Simulation summary

crystal; symmetry; system; experimental value; method; theoretical energy band gap [eV]
O₂Ti(B); -; under uniaxial strain of -0.5% in the [010] direction; TiO2 (TiO2 (B), C2/m): band gap = 3.0 eV (n-type); SCAN0; 5.5
Al₂Mo; P2/m; -; Al2Mo (phase not stated): band gap = 0 eV (metallic, no gap); DFT (LDA); 0.0